Task: estimate the r2SCAN on r2SCAN+rVV10 geometries result for Ce in place of Zn at the 180° domain wall on (21-30) in wurtzite ZnO (an IDB* with a kink every 2½ cells, whose step moves those kinks, charge +2, one defect per 89 Å² of wall) (remark: not checked against measurements).
Answer: domain-wall propagation barrier in the absence of the defect, at equal wall area 0.486 eV

Task: estimate the LDA on r2SCAN+rVV10 geometries result for Y substituting for Hf at the 180° domain wall on (010) in ferroelectric orthorhombic (Pca2_1) HfO2 (with the tetragonal pattern reversed and the polar layers in register, which is locally Pbca, at -2% biaxial strain across the polar axis, charge -1, defect at (0, 0, 0) of the non-polar parent's cell, one defect per 52 Å² of wall, wall moving with oxygen crossing the cation plane) (remark: not checked against measurements).
Answer: domain-wall propagation barrier in the absence of the defect, at equal wall area 0.775 eV